Calculated properties

compound; space group; system; method; remark; result
CaCu4Bi2; R-3m; -; SOGGA; -; density of states within about 0.2 eV of the Fermi level 0.336 states/eV per atom
La2IrGaSb; P4/mmm; -; r²SCAN; -; density of states within about 0.2 eV of the Fermi level 0.461 states/eV per atom
TiCu7; Fm-3m; lattice fixed to that of TiIr7; WC; -; "density of states within about 0.2 eV of the Fermi level 0.805 states/eV per atom; spin polarisation near the Fermi level 57.00 %"
Rh3NiGa2; P2/m; lattice fixed to that of Rh3PtGa2; LDA; -; "density of states within about 0.2 eV of the Fermi level 1.025 states/eV per atom; largest spin moment on one atom 0.000 μB"
NbAg2; P6/mmm; at 12 GPa; MS0; -; "density of states within about 0.2 eV of the Fermi level 0.264 states/eV per atom; mean Fermi velocity 6.080 10⁵ m/s"
CoZn2; P-3m1; -; LDA; -; "density of states within about 0.2 eV of the Fermi level 0.978 states/eV per atom; mean Fermi velocity 2.802 10⁵ m/s; spin polarisation near the Fermi level -56.80 %; largest spin moment on one atom 1.214 μB"
Fe2Co; I4/mmm; -; LDA; -; "density of states within about 0.2 eV of the Fermi level 0.651 states/eV per atom; mean Fermi velocity 3.999 10⁵ m/s; spin polarisation near the Fermi level -47.60 %; largest spin moment on one atom 2.588 μB"
Ti3Co2Cu; P4/mmm; +3% biaxial (001) strain at constant perpendicular cell length; PBEsol; -; "density of states within about 0.2 eV of the Fermi level 1.196 states/eV per atom; spin polarisation near the Fermi level 0.29 %; largest spin moment on one atom 0.493 μB; energy relative to the unstrained cell 26.10 meV/atom; mean in-plane stress, positive in tension 9.995 GPa"
Nb6RuAu; Pm-3; -; r²SCAN; -; density of states within about 0.2 eV of the Fermi level 0.711 states/eV per atom
ferrous sulfide; P4/nmm; -2% uniaxial strain parallel to [100]; r²SCAN; -; "density of states within about 0.2 eV of the Fermi level 0.455 states/eV per atom; mean Fermi velocity 3.560 10⁵ m/s"
Ta3V3N4; P4mm; -; LDA; -; density of states within about 0.2 eV of the Fermi level 0.477 states/eV per atom
Cr3FeAl4; P4/mmm; -; r²SCAN; not the ground state; "density of states within about 0.2 eV of the Fermi level 0.438 states/eV per atom; spin polarisation near the Fermi level -57.66 %; shear modulus (Hill average) 73.15 GPa; Young's modulus (Hill average) 184.6 GPa; elastic constant C11 173.6 GPa; elastic constant C12 123.4 GPa"
MgScCu2Ga2; P-3m1; -; PBEsol; -; "density of states within about 0.2 eV of the Fermi level 0.433 states/eV per atom; shear modulus (Hill average) 51.60 GPa; Young's modulus (Hill average) 128.7 GPa; elastic constant C11 197.8 GPa; elastic constant C12 64.64 GPa; elastic constant C13 34.92 GPa"
YLaPdCu; F-43m; lattice fixed to that of YScPdCu; r²SCAN+D3(BJ)-ATM; -; "density of states within about 0.2 eV of the Fermi level 0.686 states/eV per atom; mean Fermi velocity 4.555 10⁵ m/s"
NbNi2Si2; I4/mmm; -; PBEsol; -; "density of states within about 0.2 eV of the Fermi level 0.592 states/eV per atom; shear modulus (Hill average) 87.83 GPa; Young's modulus (Hill average) 231.1 GPa; elastic constant C11 285.6 GPa; elastic constant C12 164.3 GPa; elastic constant C13 163.2 GPa"
W3Te; Pm-3n; lattice fixed to that of Nb3Te; PBEsol; -; density of states within about 0.2 eV of the Fermi level 0.683 states/eV per atom
RuIr3; Cmmm; -; PBEsol; -; "density of states within about 0.2 eV of the Fermi level 0.883 states/eV per atom; mean Fermi velocity 6.613 10⁵ m/s; Drude plasma energy (mean over directions) 9.926 eV; resistivity times mean free path, ρλ (mean over directions) 3.944 10⁻¹⁶ Ω m²; energy relative to the I4/mmm structure 7.07 meV/atom"
TaWSe3S; Pm; biaxial ε_∥ = +0.75%, (001) plane; HSE06+D3(BJ); -; "density of states within about 0.2 eV of the Fermi level 0.319 states/eV per atom; energy relative to the unstrained cell 1.595 meV/atom; mean in-plane stress, positive in tension 1.906 GPa"
Ti3Rh2NiGaAl2; Amm2; -; r²SCAN+rVV10; -; density of states within about 0.2 eV of the Fermi level 0.323 states/eV per atom
RhAu; I41/amd; lattice fixed to that of RhPt; PBEsol; -; "density of states within about 0.2 eV of the Fermi level 1.481 states/eV per atom; mean Fermi velocity 2.727 10⁵ m/s; spin polarisation near the Fermi level 3.59 %; largest spin moment on one atom 0.461 μB"
VMo3N4; P-6m2; -; rev-vdW-DF2; -; density of states within about 0.2 eV of the Fermi level 0.373 states/eV per atom
VAu4; I4/mmm; biaxial ε_∥ = +1.5%, (001) plane; rSCAN; -; density of states within about 0.2 eV of the Fermi level 0.631 states/eV per atom
TiMoPtNi; Pmmm; -; HSEsol; -; "density of states within about 0.2 eV of the Fermi level 0.399 states/eV per atom; mean Fermi velocity 5.684 10⁵ m/s"
LuCuGe; P63/mmc; lattice fixed to that of LuCuSi; HSE06; -; density of states within about 0.2 eV of the Fermi level 0.208 states/eV per atom
BaSrNb2O6; Fm-3m; at 2.5 GPa; r²SCAN; -; density of states within about 0.2 eV of the Fermi level 0.241 states/eV per atom
ZrHfSe2Te2; P2/m; lattice fixed to that of ZrTiSe2Te2; vdW-DF3-opt2; -; density of states within about 0.2 eV of the Fermi level 0.234 states/eV per atom
BaNi3; R-3m; -; WC; -; "density of states within about 0.2 eV of the Fermi level 0.962 states/eV per atom; mean Fermi velocity 2.695 10⁵ m/s"
Y6AlSn; P4/mmm; -; SCAN; -; density of states within about 0.2 eV of the Fermi level 1.292 states/eV per atom
ScCuSi; P-62m; lattice fixed to that of ScRuSi; LDA; -; density of states within about 0.2 eV of the Fermi level 0.626 states/eV per atom
MnCu2Ga; Fm-3m; -; rSCAN; -; "density of states within about 0.2 eV of the Fermi level 0.303 states/eV per atom; mean Fermi velocity 8.410 10⁵ m/s; spin polarisation near the Fermi level -9.83 %; largest spin moment on one atom 3.874 μB"
YTiO; P4/nmm; on the lattice of ScTiO; rVV10; -; density of states within about 0.2 eV of the Fermi level 0.882 states/eV per atom
Ag2SnSb; R-3m; -; r²SCAN; doubtful: it relaxed to a cell whose proportions differ from the given one's by over 8%; "density of states within about 0.2 eV of the Fermi level 0.385 states/eV per atom; mean Fermi velocity 10.97 10⁵ m/s; Drude plasma energy (mean over directions) 7.567 eV; Drude plasma energy (in the basal plane) 7.070 eV; Drude plasma energy (along c) 8.473 eV; resistivity times mean free path, ρλ (mean over directions) 10.09 10⁻¹⁶ Ω m²"